Simulation summary

Si: the Si(001) surface with 1 Ga and 3 H added, structure ef8fbf was studied in r²SCAN, where its energy from the start equals -0.17 eV.
GaN: GaN with 1 C, 1 O and 1 H added, and 2 Ga and 1 N removed, structure f29b28 was studied in PBEsol, where its energy from the start equals -14.81 eV.
InSe: monolayer InSe with 3 S added and 1 Se removed, structure 594dd7 was studied in r²SCAN, where its energy from the start equals 0.02 eV.
SiC: 4H-SiC with 2 N added and 3 C removed, in charge state +2, structure 82772c was studied in PBEsol, where its energy from the start equals -0.41 eV.
HfO2: polar orthorhombic HfO2 with 2 La and 2 H added, and 2 Hf and 1 O removed, in charge state −2, structure 4ddb76 was studied in PBEsol, where its energy from the start equals -4.14 eV.
TiN: the TiN(001) surface with 1 O, 1 Si, 2 Ti and 2 H added, and 1 N removed, structure 20088e was studied in PBEsol, where its energy from the start equals -1.45 eV.
Within r²SCAN, Ge: germanium with 1 B, 1 Sn and 2 H added, and 3 Ge removed, in charge state −1, structure 364c63 is found to have an energy from the start of -2.14 eV.
SiO2: α-quartz with 2 O and 2 H added, structure 0962ea was studied in PBEsol, where its energy from the start equals 0.27 eV.
Within r²SCAN, the (111)-oriented copper surface with 2 C and 3 O as extra atoms (structure no. 795037) is found to have an energy from the start of -0.97 eV.
Within PBEsol, AlN: AlN with 2 O added and 3 N removed, in charge state +2, structure 5a78e9 is found to have an energy from the start of -1.01 eV.
Within r²SCAN, In2O3: In2O3 with 3 O removed, in charge state +2, structure a1f4a3 is found to have an energy from the start of -0.35 eV.
Within PBEsol, Al2O3: α-Al2O3 with 1 Cl and 1 N added, and 3 O removed, structure a83b89 is found to have an energy from the start of -0.26 eV.
GaAs: the GaAs(110) surface with 1 O, 1 S and 2 H added, structure 4ad7de was studied in PBEsol, where its energy from the start equals 0.83 eV.
CdTe: CdTe with 1 As and 3 Se added, and 3 Te removed, in charge state +1, structure e595dd was studied in PBEsol, where its energy from the start equals 0.17 eV.
Within r²SCAN, Ru: the Ru(0001) surface with 1 Cu, 1 O and 1 H added, structure d7cd70 is found to have an energy from the start of -0.69 eV.
MoS2: monolayer MoS2 with 1 Mo and 3 Si added, structure 7820da was studied in PBEsol, where its energy from the start equals 6.10 eV.
Within r²SCAN, InP: the InP(110) surface with 2 O, 1 Si and 2 H added, structure c3f588 is found to have an energy from the start of -4.21 eV.